[r2SCAN ΔSCF on r2SCAN+rVV10 geometries] Si(100)-(2×1), with one OH and one H on each dimer, and every OH on the same side of the row, surface Si atom (bonded to H and 2 Si, and to C of the adsorbate; 1.4 Å below the adsorbate-free surface's top heavy atom) beside reacted HCOOH (inserted into a surface Si-Si bond), coverage 0.85 per nm² (remark: other products may be lower): core-level Si 2p3/2 binding energy (from the vacuum level of the adsorbate-free surface, calibrated to one measured line) = 104.05 eV, core-level Si 2p3/2 binding-energy shift (relative to the substrate's own line) = 0.48 eV, initial-state part of the Si 2p3/2 shift (relative to the substrate's own line) = -0.02 eV, final-state (screening) part of the Si 2p3/2 shift (relative to the substrate's own line) = 0.50 eV
[transition-state theory on ωB97M-V//r2SCAN+rVV10] amorphous Si3N4 with 4.3 NH2 and 4.3 NH per nm², reaction N-H* + HfCl4 → N-HfCl3* + HCl at a full inhibitor layer of butylamine (bound by BuNH2 → C4H11N*; 1.7 per nm²), less one molecule per cell,, 1.16 nm² cell, gas at 10 Pa (remark: not checked against measurements; from a constrained structure, not a true saddle; its edge-sharing tetrahedra may be unusually reactive; one patch of a glass that a learned potential made; the products lie above the transition state; the slab has a lower form; with estimated vibrations): Arrhenius activation energy of the reaction from the adsorbed state (250 °C) = 1.13 eV, log10 of the rate constant of the reaction from the adsorbed state in s⁻¹ (250 °C) = 2.2, log10 of the reaction probability per collision (250 °C) = 0.0
[optB88-vdW//r2SCAN+rVV10] α-cristobalite SiO2(101) with 4.9 Si-H per nm², reaction Si-H* + MoCl5 → Si-Cl* + MoHCl4, 1.63 nm² cell (remark: not checked against measurements): reaction energy (from the separated reactants to the adsorbed products) = -0.64 eV, reaction energy (from the separated reactants to the separated products) = -0.17 eV, desorption energy of the gaseous product = 0.47 eV
[RPBE ΔSCF on r2SCAN+rVV10 geometries] pristine NiSi(010) in the Pnma setting with b as the smallest lattice parameter, surface Ni atom (bonded to 6 Si, and to Co of the adsorbate; 1.4 Å below the adsorbate-free surface's top heavy atom) beside intact adsorbed CoCp(CO)2, surface coverage 0.89 nm⁻² (remark: its lab check passed, but had no case like this; the thin slab distorts; the surface is metastable, as it has a lower form; partly dissociated, with a bond stretched by over 18%; its calibration, in a metal, may not carry over; a bond of the surface opens): core-level Ni 2p3/2 binding energy (from the Fermi level, calibrated to one measured line) = 853.41 eV
[r2SCAN-D4//ωB97X-D3(BJ)] gaseous WCl5, name: tungsten pentachloride (remark: not checked against measurements): vertical ionization energy = 8.40 eV, adiabatic ionization energy = 8.33 eV, vertical electron affinity = 2.87 eV, adiabatic electron affinity = 3.12 eV, anion vertical detachment energy = 3.30 eV
[hybrid DFT (HSE06)] Si dangling bond (three C back bonds) near the interface of SiO2 with the polar faces of 4H-SiC, 0.8 Å into the 4H-SiC from interface 1, the Si face, (0001), of 4H-SiC against SiO2, total charge 0, reaction: Si• + HCl → Si-Cl + H (remark: one path at one site in one model; the released atom ends up bonded, not free; an end point may not be fully relaxed; the reactants have a lower arrangement; not checked against measurements): energy of the initial state relative to the neutral dangling bond alone and HCl in the gas = 0.81 eV
[DFT (r2SCAN)] hexagonal Ti (space group P6_3/mmc), diffusion of interstitial Mn (remark: not checked against measurements): solution energy at the highest saddle (against bulk Mn) = 1.84 eV
[hybrid DFT (HSE06)] nitrogen substituting for oxygen in amorphous indium gallium oxide with In:Ga = 1:5, O site with original O–Ga bond lengths of 1.89, 1.93, 2.06 and 2.28 Å, E_F at the CBM, referenced to ½N2 and ½O2 (remark: a learned potential made the glass; not checked against measurements, and a related check on crystals missed; one site in one model): formation energy (charge -1) = 3.66 eV